First-principles data

| crystal | symmetry | functional | average DOS within approximately ±0.2 eV of the Fermi level [states/eV per atom] | Fermi-surface average of v_F [10⁵ m/s] |
|---|---|---|---|---|
| ZrVW2 | No. 123 | DFT-LDA | 1.142 | 4.371 |